Crystal  Space group  System  Method  Remark  Result
HfN$_2$Ti  P4/mmm  -  PBEsol  -  near-Fermi-level density of states (DOS, window half-width ≈ 0.4 eV) 0.401 states/eV per atom
α-CTa$_2$ (10-10)  P-3m1  13.4 Å thick film  LDA  doubtful: it includes the strain energy of another functional's geometry  surface energy per unit area 4.2 J/m²